| formula | symmetry | system | theory | result |
|---|---|---|---|---|
| HgPbPt | Imma | - | LDA | average volume per atom 21.3 Å³ per atom |
| ordered GeS$_{0.25}$Se$_{1.75}$ | - | atomically thin sheet | PBE | ⟨d$_{NN}$⟩ 2.542 Å; separation of the outermost nuclei along the surface normal 3.090 Å; lattice parameter a 3.584 Å; lattice parameter b 12.55 Å; mean distance between the germanium site and the 6 closest atoms 2.567 Å |